Computed values

gallium nitride, titanium on the gallium site (Ti_Ga), charge state +1 by r²SCAN => distance from Ti to N (the 4 nearest N) 1.93 Å, stretching force constant between Ti and N (the 4 nearest N) 12.3 eV/Å²